Computed values

HSE06 predicts that AuCdAs (#156) (remark: doubtful: it relaxed to a cell whose proportions differ from the given one's by over 8%; without LO-TO splitting) has a top optical phonon of 151 cm-1.

SCAN gives LaN (P63/mmc) (on the lattice of YN) a density of states within about 0.2 eV of the Fermi level of 0.202 states/eV per atom and a mean Fermi velocity of 3.617 10⁵ m/s.

PBEsol predicts that CoB (#63) ([010], [100] shear strain component = +3.38%) (remark: without LO-TO splitting) has a top optical phonon of 697 cm-1.

PBEsol gives BeTe (#136) (uniaxially strained by -2% along [110]) a lowest optical phonon at the zone centre (negative if imaginary) of 18.13 cm⁻¹, a mean electronic relative permittivity of 7.176 and a long-wavelength refractive index (mean over directions) of 2.679. As measured, unstrained BeTe (F-43m) has a refractive index of 2.65 (at 589 nm). As measured, unstrained BeTe (zinc blende, F-43m) has an electronic permittivity of 7 (298 K, infrared reflection).

PBEsol predicts that K2GeCl6 (#87) ([100], [001] shear strain component = +4.5%) has a static permittivity of 7.5.

r2SCAN predicts that PbGe3Si2N8 (#160) has a lowest optical phonon at the zone centre (negative if imaginary) of 142.9 cm⁻¹, a mean lattice thermal conductivity at 300 K of 13.28 W/(m K), a lattice thermal conductivity across the c axis at 300 K of 13.22 W/(m K), a lattice thermal conductivity along the c axis at 300 K of 13.38 W/(m K) and a mean lattice thermal conductivity at 300 K with a single isotope of each element of 13.52 W/(m K).

sX-LDA gives ordered Hf0.5Zr0.5O2 (#11) a theoretical band gap of 5.81 eV.

PBEsol gives VMoN2 (#58) an elastic Debye temperature of 854.9 K.